diamond-cubic Ge (space group Fd-3m), substitutional cadmium impurity, at the measured lattice, charge -1, spin 1/2, about Cs symmetry, nucleus: Ge with 3 Ge at 2.42 to 2.43 Å and 1 Cd at 2.58 Å, with the most spin
functional: HSE
remark: probably depends on the cell's size; sensitive to the k-mesh; the isotropic part lacks core polarization
isotropic ⁷³Ge hyperfine constant: -30.5 MHz
⁷³Ge dipolar hyperfine constant T (A∥ = a_iso + 2T): -12.2 MHz